When B on C's site in 3C-SiC (space group F-43m) (3C polytype, charge 0, spin 1/2, about C1 symmetry, nucleus: C with 4 Si at 1.88 to 1.90 Å, 3.14 Å from the atom with the most spin) is calculated with HSE06, the principal ¹³C hyperfine value (smallest in size) is 4.20 MHz, the principal ¹³C hyperfine value (middle in size) is 4.47 MHz, the principal ¹³C hyperfine value (largest in size) is 21.5 MHz and the core-polarization part of the isotropic ¹³C hyperfine coupling is -6.15 MHz.